Computed values

Crystal & Space group & Method & Computed min. direct gap [eV] & Computed E$_{g}$ (with SOC) [eV] \\
\hline
hexagonal AgAs$_{2}$Na$_{5}$ & P6$_{3}$/mmc, No. 194 & HSE06 hybrid DFT & 0.90 & 0.82 \\
orthorhombic F$_{2}$OSi & Pnna, No. 52 & HSE06 hybrid DFT & 8.41 & 8.41 \\